Simulation summary

Calculations on HfTiN2 in P4/mmm (1 + 1 superlattice) with DFT-PBEsol yield an electron mean free path at room temperature of 3.581 nm.

Calculations on B2 MgLa in Pm-3m with DFT-PBEsol yield an electron mean free path at room temperature of 3.773 nm.

Calculations on L12 ScGa3 in Pm-3m with DFT-PBEsol yield an electron mean free path at room temperature of 8.375 nm.

Calculations on Mo with DFT-PBEsol yield an electron mean free path at room temperature of 12.71 nm.

Calculations on damiaoite (PtIn2) with DFT-PBEsol yield an electron mean free path at room temperature of 17.23 nm.

With DFT-PBEsol, we obtain for AgAl in P6_3/mmc an electron mean free path at room temperature of 11.28 nm.

Calculations on alpha-Zr (uniaxial strain ε = -1.2% along [11-20]) with DFT-PBEsol yield an electron mean free path at room temperature of 2.889 nm.

With DFT-PBEsol, we obtain for CsCl-type MgY an electron mean free path at room temperature of 2.668 nm.

Calculations on AlB2-type NbB2 in P6/mmm with DFT-PBEsol yield an electron mean free path at room temperature of 7.656 nm.

With DFT-PBEsol, we obtain for YCu in Pm-3m an electron mean free path at room temperature of 6.710 nm.

With DFT-PBEsol, we obtain for TaMo in Pm-3m (1 + 1 superlattice) an electron mean free path at room temperature of 17.02 nm.

With DFT-PBEsol, we obtain for B2 YZn in Pm-3m an electron mean free path at room temperature of 1.962 nm.

Calculations on body-centered cubic Ta with DFT (r2SCAN) yield an electron mean free path at room temperature of 3.352 nm.

Calculations on NaCl-type SnAs (under 4.5 GPa pressure) with DFT-PBEsol yield an electron mean free path at room temperature of 16.32 nm.

With DFT-PBEsol, we obtain for NiI in Fm-3m an electron mean free path at room temperature of 5.749 nm.

Calculations on YAl2Si2 in P-3m1 with DFT-PBEsol (remark: doubtful) yield an electron mean free path at room temperature of 12.29 nm.

Calculations on fcc Ca (+3% [001]/[110] shear strain) with DFT-PBEsol yield an electron mean free path at room temperature of 16.70 nm.

With DFT-PBEsol, we obtain for ZrAl3 in Pm-3m (in the unit cell of ZrIr3) an electron mean free path at room temperature of 14.87 nm.

With DFT-PBEsol, we obtain for bcc V (under 12 GPa pressure) an electron mean free path at room temperature of 1.854 nm.